Calculated properties

When BaMgAu in #129 is calculated with GGA-PBEsol (remark: without LO-TO splitting), the highest optical phonon frequency at Γ is 250 cm-1.